Calculated properties

## CuRa2SbF2 (space group P6_3/mmc)
PBEsol results
magnetization M: 0.0 μ_B/atom

## SrSnC2O6 (space group R3m)
r2SCAN results
magnetization M: 0.0 μ_B/atom